First-principles data

| Compound | Symmetry | Functional | Average volume per atom [Å³ per atom] |
|---|---|---|---|
| NiRh3Cu2Al2 | Fmm2, orthorhombic | PET-OMat-S (machine-learned potential) | 13.1 |